Calculated properties

Sr2HfMoO6 [P21/c] by r²SCAN+U (remark: without LO-TO splitting) -> ω_max(Γ) 814 cm^-1
tetragonal NdCuOTe [P4/nmm, tetragonal] by r²SCAN -> ε∞ 7.94, lattice contribution to the static dielectric constant 9.35, real part of the refractive index 2.82, birefringence magnitude 0.205, sub-bandgap reflectance 0.227, electronic polarizability 13.2 Å³ per formula unit
orthorhombic zirconium oxide ZrO2 [Pca21, orthorhombic] by r²SCAN -> conduction band edge slope dE_c/dT at 300 K with fixed lattice parameters -0.30 meV/K, fixed-lattice zero-point renormalisation of the conduction band edge -263 meV, CB edge energy shift ΔEc at 300 K excluding lattice expansion -309 meV
cubic ordered Ba0.25Sr0.75O [Pm-3m, cubic] by r²SCAN -> phonon free energy at 50 K 37 meV/atom, phonon free energy at 100 K 34 meV/atom, phonon free energy at 200 K 17 meV/atom, phonon free energy at 298 K -10 meV/atom, phonon free energy at 600 K -134 meV/atom, phonon free energy at 1000 K -357 meV/atom
monoclinic niobium vanadium carbide Nb2VC2 [C2/m, monoclinic] by r²SCAN -> electron-phonon resistivity at 300 K 26.0 micro-ohm cm
Li2La2Si3 [Cmcm] by r²SCAN with spin–orbit coupling (remark: The undoped crystal's own electrons and holes change the coefficient by 10 μV/K or more up to 10²⁰ per cm³ at 300 K, up to 10²¹ at 600 K and up to 10²¹ at 900 K, and the second set's often at heavier doping and lower temperature too. Those values, of which some even have their sign reversed, hang on the overlap, and on giving electrons and holes the same relaxation time. r2SCAN can close a real gap. HSE06 gives these bands no gap) -> undoped conductivity σ along lattice vector c divided by scattering time τ at 300 K 63 ×10¹⁸ per Ω m s, undoped conductivity σ along lattice vector c divided by scattering time τ at 600 K 70 ×10¹⁸ per Ω m s, undoped conductivity σ along lattice vector c divided by scattering time τ at 900 K 76 ×10¹⁸ per Ω m s
perovskite KCuF3 [I4/mcm] by r²SCAN -> √⟨u²⟩ per Cartesian component for K at 298 K 0.124 Å, √⟨u²⟩ per Cartesian component for Cu at 298 K 0.084 Å, √⟨u²⟩ per Cartesian component for F at 298 K 0.128 Å
orthorhombic barium lanthanum copper sulfide BaLaCuS3 [Pnma, orthorhombic] by r²SCAN -> Fröhlich polaron constant α of conduction electrons 1.89, electron polaron binding energy 61 meV, electron polaron effective mass 1.4 mₑ, dimensionless Fröhlich hole–phonon coupling constant 2.04, polaronic binding energy of a hole 66 meV, effective mass of the hole polaron 2.1 mₑ
tetragonal PH4Br [P4/nmm, tetragonal] by r²SCAN+rVV10 -> phonon free energy at 50 K 170 meV/atom, phonon free energy at 100 K 168 meV/atom, phonon free energy at 200 K 157 meV/atom, phonon free energy at 298 K 141 meV/atom, phonon free energy at 600 K 69 meV/atom, phonon free energy at 1000 K -68 meV/atom
RbScHBP2O9 [P-1] by r²SCAN -> average second-order on-site IFC of Rb atoms 44 N/m, average second-order on-site IFC of Sc atoms 272 N/m, average second-order on-site IFC of H atoms 284 N/m, average second-order on-site IFC of B atoms 507 N/m, average second-order on-site IFC of P atoms 1036 N/m, average second-order on-site IFC of O atoms 392 N/m
Cd4Te2SeS [I-42m], electrons by HSE06 with spin–orbit coupling -> peak τ-scaled power factor σS²/τ at 300 K 1.3 ×10¹⁰ W/(m K² s), peak τ-scaled power factor σS²/τ at 600 K 3.7 ×10¹⁰ W/(m K² s), peak τ-scaled power factor σS²/τ at 900 K 6.7 ×10¹⁰ W/(m K² s)
tetragonal Ca8P5Cl [I-4, tetragonal] by r²SCAN -> phonon free energy at 50 K 34 meV/atom, phonon free energy at 100 K 31 meV/atom, phonon free energy at 200 K 15 meV/atom, phonon free energy at 298 K -12 meV/atom, phonon free energy at 600 K -136 meV/atom, phonon free energy at 1000 K -361 meV/atom
orthorhombic bismuth tantalum oxide BiTaO4 [Pnc2, orthorhombic], holes by r²SCAN with spin–orbit coupling -> peak τ-scaled power factor σS²/τ at 300 K 17 ×10¹⁰ W/(m K² s), peak τ-scaled power factor σS²/τ at 600 K 28 ×10¹⁰ W/(m K² s), peak τ-scaled power factor σS²/τ at 900 K 31 ×10¹⁰ W/(m K² s)
trigonal Mg2SiO4 [P-3m1, trigonal], at 600 K by r²SCAN -> phonon thermal conductivity in the a direction inside one 100 nm grain 3.1 W m⁻¹ K⁻¹, κL along b in a single 100 nm grain 3.1 W m⁻¹ K⁻¹, lattice contribution to the thermal conductivity along c within one grain of size 100 nm 6.4 W m⁻¹ K⁻¹
monoclinic Ba3Se2S [C2/c, monoclinic] by r²SCAN+rVV10 and r²SCAN -> frequency of the strongest IR mode 120 cm^-1, intensity of the strongest IR band 262 km/mol, sum of IR intensities 1507 km/mol, highest infrared-active longitudinal optical mode frequency 221 cm^-1
orthorhombic ordered BaTe0.75Se0.25 [Cmmm, orthorhombic], at 300 K by r²SCAN+rVV10 -> median phonon MFP for thermal transport 30 nm, median vg (heat carriers) 1.5 km s⁻¹, median phonon scattering time for heat-carrying modes 16 ps